{"compound": "ordered In0.5Ga0.5As", "system": "In primary knock-on atom (PKA), CuAu-ordered zinc blende structure, bonded to 4 As, 144-atom cell at 0 K, kicked about 3° off [001], 50° from pointing at a bonded neighbour, on a line that passes 2.0 Å from the As atom 1.7 Å ahead, one trajectory after a recoil of 18.8 eV", "method": "r2SCAN molecular dynamics", "displacement of the primary knock-on atom from its lattice site at 838.92 fs [angstrom]": 5.02, "displacement of the primary knock-on atom from its lattice site at 1251.42 fs [angstrom]": 5.76}